Within DFT (PBE), a neutral Se vacancy in Cd3SeTe2 (space group P3m1) (24-atom cell, from the pure elements) is found to have an energy of formation of 2.49 eV.

Within DFT (PBE), a neutral Zr-on-Ge antisite (site 2 of 2) in HfZrGe2O8 (space group I-4) (24-atom cell, from the pure elements) is found to have an energy of formation of -4.76 eV.

Within r²SCAN+rVV10, a neutral sulfur-on-molybdenum antisite defect (S_Mo) (site 1 of 2) in trigonal SnMoS2Se2 (space group P3m1) (vs. pure elements, 36 atoms/cell) is found to have an energy of formation of 4.63 eV.

Within DFT (PBE), a neutral vacancy on the silicon sublattice (V_Si) (next to 5 Si, 1 Ta and 4 W) in orthorhombic TaW3Si8 (space group Pmmm) (vs. pure elements, 24 atoms/cell) is found to have an energy of formation of 2.65 eV.

A neutral vacancy on the sulfur sublattice (V_S) (next to 3 W) in hexagonal TaWS4 (space group P-6m2) (vs. pure elements, 24 atoms/cell) was studied in rVV10 (remark: doubtful: it includes the strain energy of another functional's geometry), where its energy of formation equals 3.27 eV.

A neutral vacancy on the zinc sublattice (V_Zn) (site 5 of 5) in monoclinic ordered ZnS0.2Se0.8 (space group Cm) (vs. pure elements, 30 atoms/cell) was studied in DFT-LDA (remark: doubtful: it includes the strain energy of another functional's geometry), where its energy of formation equals 3.56 eV.

A neutral Ti vacancy in TiNbCN (space group P-1) (32-atom cell, from the pure elements) was studied in r²SCAN+D3(BJ)-ATM (remark: doubtful: it includes the strain energy of another functional's geometry), where its energy of formation equals 4.51 eV.

A neutral vacancy on the tin sublattice (V_Sn) (next to 6 S) in monoclinic TiSn3S7Se (space group Cm) (vs. pure elements, 24 atoms/cell) was studied in r2SCAN meta-GGA, where its energy of formation equals 2.31 eV.

Within DFT (PBEsol), a neutral vacancy on the oxygen sublattice (V_O) in cubic Na3OCl (space group Pm-3m) (vs. pure elements, 35 atoms/cell) is found to have an energy of formation of 4.78 eV.

Within PET-OMat-S (machine-learned potential), a neutral As-on-Al antisite in K4Na2Al2As3P (space group P1) (24-atom cell, from the pure elements) is found to have an energy of formation of 1.81 eV.

A neutral Cl vacancy in Ca3AsCl3 (space group Pm-3m) (28-atom cell, from the pure elements) was studied in DFT (PBEsol), where its energy of formation equals 4.54 eV.

A neutral Nb vacancy (5-fold site) in Zr2Nb3SiCN3 (space group Cm) (30-atom cell, from the pure elements) was studied in DFT (PBEsol), where its energy of formation equals 1.71 eV.